First-principles data

- TiNbPtAl5 (Pmm2): HISS density of states within about 0.2 eV of the Fermi level 0.335 states/eV per atom
- WPtCu (P4/nmm), +1% biaxial strain in the (110) plane: r2SCAN+D3(BJ)+SOC density of states within about 0.2 eV of the Fermi level 0.422 states/eV per atom, energy relative to the unstrained cell 2.219 meV/atom, mean in-plane stress, positive in tension 2.485 GPa
- Ca2Rh3P (R-3m): HSE06 density of states within about 0.2 eV of the Fermi level 0.381 states/eV per atom, shear modulus (Hill average) 54.73 GPa, Young's modulus (Hill average) 144.5 GPa, elastic constant C11 229.9 GPa, elastic constant C12 74.99 GPa, elastic constant C13 91.93 GPa
- Au5Si (P-62m, hexagonal): r2SCAN density of states within about 0.2 eV of the Fermi level 0.349 states/eV per atom, Drude plasma energy (mean over directions) 6.815 eV, Drude plasma energy (in the basal plane) 6.566 eV, Drude plasma energy (along c) 7.289 eV, resistivity times mean free path, ρλ (mean over directions) 10.28 10⁻¹⁶ Ω m², resistivity times mean free path, ρλ (in the basal plane) 10.86 10⁻¹⁶ Ω m²
- tetragonal yttrium dicarbide (I4/mmm, tetragonal), ε_[110] = +2%, uniaxial: N12 density of states within about 0.2 eV of the Fermi level 0.258 states/eV per atom, mean Fermi velocity 9.180 10⁵ m/s, energy relative to the unstrained cell 3.414 meV/atom, uniaxial stress, positive in tension 3.862 GPa
- Sn4HgSeTe4 (R3m): PBEsol density of states within about 0.2 eV of the Fermi level 0.246 states/eV per atom
- TiIr7 (Fm-3m, cubic), under biaxial strain of -2% in the (001) plane: r2SCAN+SOC density of states within about 0.2 eV of the Fermi level 0.613 states/eV per atom, energy relative to the unstrained cell 23.75 meV/atom, mean in-plane stress, positive in tension -13.92 GPa
- Rh2ZnAl (Fm-3m): HSE06 density of states within about 0.2 eV of the Fermi level 0.212 states/eV per atom, mean Fermi velocity 10.28 10⁵ m/s
- Ni5SnSb (P4/mmm, tetragonal), in the Pt5SnSb lattice: PBEsol density of states within about 0.2 eV of the Fermi level 0.759 states/eV per atom
- SrAg5 (F-43m, cubic), in the CaAg5 lattice: WC density of states within about 0.2 eV of the Fermi level 0.489 states/eV per atom
- PdCuZn2 (Fm-3m), on the lattice of PdCuAl2: GAM density of states within about 0.2 eV of the Fermi level 0.315 states/eV per atom, mean Fermi velocity 11.16 10⁵ m/s, Drude plasma energy (mean over directions) 8.765 eV, resistivity times mean free path, ρλ (mean over directions) 7.347 10⁻¹⁶ Ω m²
- Pd2CuAl (Cmmm): HSE06 density of states within about 0.2 eV of the Fermi level 0.217 states/eV per atom, mean Fermi velocity 10.04 10⁵ m/s